Task: estimate the r2SCAN meta-GGA result for Ba2C3Ca3P2 (Pnma, #62).
Answer: enthalpy of formation -0.75 eV per atom